Simulation summary

compound, space group, system, theory, remark, net spin magnetization integrated over the cell [Bohr magnetons], maximum atom-resolved spin moment [Bohr magnetons]
ZnIn2VO6, "P1, no. 1", "neutral vacant In site (site 1 of 2), cell size N_atoms = 30", r2SCAN+D3(BJ)-ATM, -, 0.000, 0.000
Ga2Al5P7, "R3m, no. 160", "Se on the P site (site 5 of 7), 1 in every 21 substituted", r²SCAN, doubtful, 0.213, 0.006
chalcopyrite AgAlS2, I-42d, "Te substituting for Al, 1 in 10", r²SCAN, -, 1, 0.275
KNa2SbCl6, "R3, no. 146", "Cd on the Na site (site 1 of 2), 1 in every 8 substituted", r²SCAN, -, 0.998, 0.128